First-principles data

SCAN run on lithium tin lead telluride (Li₂Sn₃PbTe₆) (C2/m, monoclinic) finished: density of states within about 0.4 eV of the Fermi energy = 0.367 states/eV per atom
rev-vdW-DF2 run on V₂Pt₃S₄Se₆ (P3m1, trigonal), +1.5% biaxial strain in the (0001) plane finished: density of states within about 0.4 eV of the Fermi energy = 0.503 states/eV per atom, spin polarization near the Fermi level = 66.81 %, maximum local spin moment = 1.398 μ_B, E_strain = 3.435 meV per atom, average of the two in-plane principal stresses (tension taken as positive) = 1.762 GPa
SCAN run on ordered Ta₀.₂₅Nb₀.₇₅As (P2₁/m, monoclinic), at 3 GPa finished: density of states within about 0.4 eV of the Fermi energy = 0.482 states/eV per atom
r2SCAN run on barium vanadium oxide (Ba₅V₅O₁₄) (P3̄m1, trigonal) finished: density of states within about 0.4 eV of the Fermi energy = 0.267 states/eV per atom, spin polarization near the Fermi level = 96.79 %, maximum local spin moment = 2.008 μ_B